DFT results

We ran hybrid DFT (HSE06) on the (001) surface of Hf2Pd2InBi (space group I-42d) (ending in half a plane of Pd over Hf2InBi, from the bulk band edges) and found that its electron affinity is 3.73 eV. When a missing F atom (v_F) in monoclinic SrAlF₅ (strontium pentafluoroaluminate) (space group P2₁/c, #14) (site 4e at 0.22 0.61 0.85, in the growth that favours it most) is calculated with r2SCAN with HSE06 band edges, the formation energy with Fermi level in mid gap is -0.94 eV. When interstitial S (Sᵢ) in rock salt calcium sulphide (space group Fm-3m, #225) is calculated with r2SCAN with HSE06 band edges, the zero phonon line (electron capture at charge +1) is 2.95 eV, the relaxation energy (electron capture at charge +1) is 0.48 eV, the mean phonon energy (electron capture at charge +1) is 38 meV, the lower bound on the Huang Rhys factor (electron capture at charge +1) is 12.7, the classical barrier to nonradiative capture (electron capture at charge +1) is 3.16 eV and the emission peak if radiative (electron capture at charge +1) is 2.46 eV. When a dilute Sc solute in Y7Rh3 (space group P63mc) is calculated with DFT (r2SCAN) (remark: it replaces Y), the heat of solution at saturation is 0.22 eV and the change of volume is -7.0 Å³ per solute atom. We ran DFT (r2SCAN) on Ba2SmReO6 (space group Fm-3m) and found that its volume is 15.3 Å³ per atom. We ran r2SCAN with HSE06 band edges on an Al substitutional on Mg (Al_Mg) in hexagonal rubidium magnesium trifluoride (space group P6₃/mmc, #194) (site 4f at 1/3 2/3 0.65) (remark: further charges may be stable) and found that its unpaired electrons (charge +1) is 0.00 and its unpaired electrons (charge 0) is 1. We ran DFT (r2SCAN) on the (110) facet of tetragonal Cu₄SiP₈ (space group I4₁/a, #88) (top layer Cu, then P, Cu and P) and found that its surface energy is 0.93 J/m². We ran DFT (r2SCAN) on the (100) facet of cubic Mn₂RuSi (manganese ruthenium silicide) (space group F-43m, #216) (top layer MnSi, then MnRu) and found that its work function is 3.62 eV. When the O–Sr antisite pair in NaCl-type strontia (charge: 0) is calculated with DFT (r2SCAN) (remark: ends as another defect, in which an exchanged atom lies far from the site that it was given), the energy to exchange two nearby atoms is 15.06 eV. We ran DFT (r2SCAN) on the (010) facet of triclinic Ni₇PdSi₈ (nickel palladium silicide) (space group P-1, #2) (top layer Ni, then Si and Ni) and found that its tensile surface stress averaged over directions is 1.5 N/m. When a self-localized electron in tetragonal Ag₂CdSiTe₄ (space group I-42m, #121) is calculated with r2SCAN+rVV10 (remark: no self-trapped carrier was found), the trapping energy is 0.00 eV. When a neutral W vacancy in Bi2WO6 (space group Aea2) (W-rich) is calculated with DFT (r2SCAN) (remark: ends as O on W's site beside a vacancy of O), the formation energy is 13.24 eV.